Compound, Case, Theory, Remark, Result
an O vacancy in amorphous InGaZnO4 of low density (5.24 g/cm³), 168-atom sample no. 7, HISS + transition-state theory with r²SCAN prefactors, a learned potential made the glass; not checked against measurements; corrected for the glass's own relaxation; a lower path may be missing, "activation energy for defect diffusion (charge +2, 100–400 °C) 1.51 eV; base-10 logarithm of the diffusivity prefactor D_0 in cm²/s in the +2 charge state, 100–400 °C -0.9"
interstitial H in amorphous In-Ga-Zn oxide (In:Ga:Zn = 3:1:2), 168-atom sample no. 7, HISS + transition-state theory with r²SCAN prefactors, "a learned potential made the glass; the activation energy is too high, to judge by measurements", "activation energy for defect diffusion (charge +1, 100–400 °C) 1.45 eV; base-10 logarithm of the diffusivity prefactor D_0 in cm²/s in the +1 charge state, 100–400 °C -0.6"
interstitial hydrogen in amorphous gallium zinc oxide (Ga:Zn = 5:1), "174-atom cell, configuration 8", DD-PBE0 + transition-state theory with r²SCAN prefactors, "a learned potential made the glass; the activation energy is too high, to judge by measurements", "activation energy for defect diffusion (charge +1, 100–400 °C) 1.34 eV; base-10 logarithm of the diffusivity prefactor D_0 in cm²/s in the +1 charge state, 100–400 °C -0.9"
interstitial H in amorphous In-Ga-Zn-O with an In:Ga:Zn atomic ratio of 2:3:1, "174-atom cell, configuration 6", r²SCAN + transition-state theory, "a learned potential made the glass; the activation energy is too high, to judge by measurements", "activation energy for defect diffusion (charge +1, 100–400 °C) 1.35 eV; base-10 logarithm of the diffusivity prefactor D_0 in cm²/s in the +1 charge state, 100–400 °C -2.2"
interstitial hydrogen in amorphous indium zinc oxide (In:Zn = 1:2), "156-atom cell, configuration 2", r²SCAN + transition-state theory, "a learned potential made the glass; the activation energy is too high, to judge by measurements; corrected for the glass's own relaxation", "activation energy for defect diffusion (charge +1, 100–400 °C) 1.37 eV; base-10 logarithm of the diffusivity prefactor D_0 in cm²/s in the +1 charge state, 100–400 °C -1.3"
interstitial H in amorphous In-Ga-Zn-O with an In:Ga:Zn atomic ratio of 1:2:1, "171-atom cell, configuration 5", DD-PBE0 + transition-state theory with r²SCAN prefactors, "a learned potential made the glass; the activation energy is too high, to judge by measurements; the highest saddle's energy is only estimated", "activation energy for defect diffusion (charge +1, 100–400 °C) 1.13 eV; base-10 logarithm of the diffusivity prefactor D_0 in cm²/s in the +1 charge state, 100–400 °C -1.7"
"O-site vacancy in amorphous quaternary In–Ga–Zn–O, In:Ga:Zn = 1:3:2", "168-atom cell, configuration 4", HSE06 + transition-state theory with r²SCAN prefactors, a learned potential made the glass; not checked against measurements; corrected for the glass's own relaxation, "activation energy for defect diffusion (charge +2, 100–400 °C) 1.51 eV; base-10 logarithm of the diffusivity prefactor D_0 in cm²/s in the +2 charge state, 100–400 °C -1.0"
interstitial H in amorphous In-Ga-Zn-O with an In:Ga:Zn atomic ratio of 2:1:2, "161-atom cell, configuration 4", HSE06 + transition-state theory with r²SCAN prefactors, "a learned potential made the glass; the activation energy is too high, to judge by measurements; corrected for the glass's own relaxation", "activation energy for defect diffusion (charge +1, 100–400 °C) 1.18 eV; base-10 logarithm of the diffusivity prefactor D_0 in cm²/s in the +1 charge state, 100–400 °C -1.7"
interstitial hydrogen in amorphous gallium zinc oxide (Ga:Zn = 1:1), "162-atom cell, configuration 2", HSE06 (relaxed in HSE06) + transition-state theory with r²SCAN prefactors, "a learned potential made the glass; the activation energy is too high, to judge by measurements", "activation energy for defect diffusion (charge +1, 100–400 °C) 1.14 eV; base-10 logarithm of the diffusivity prefactor D_0 in cm²/s in the +1 charge state, 100–400 °C -1.2"
an O vacancy in amorphous In-Zn oxide (In:Zn = 1:1), 162-atom sample no. 1, r²SCAN + transition-state theory, a learned potential made the glass; not checked against measurements; corrected for the glass's own relaxation, "activation energy for defect diffusion (charge +2, 100–400 °C) 0.97 eV; base-10 logarithm of the diffusivity prefactor D_0 in cm²/s in the +2 charge state, 100–400 °C -2.2"
an O vacancy in amorphous In-Ga-Zn oxide (In:Ga:Zn = 4:2:3), mean over samples, HSE06 (relaxed in HSE06) + transition-state theory with r²SCAN prefactors, a learned potential made the glass; not checked against measurements, "activation energy for defect diffusion (charge +2, 100–400 °C) 1.40 eV"
vacant O site in amorphous In–Ga oxide (In:Ga = 1:2), "180-atom cell, configuration 8", HSE06 (relaxed in HSE06) + transition-state theory with r²SCAN prefactors, a learned potential made the glass; not checked against measurements; corrected for the glass's own relaxation; a lower path may be missing, "activation energy for defect diffusion (charge +2, 100–400 °C) 2.08 eV; base-10 logarithm of the diffusivity prefactor D_0 in cm²/s in the +2 charge state, 100–400 °C 0.1"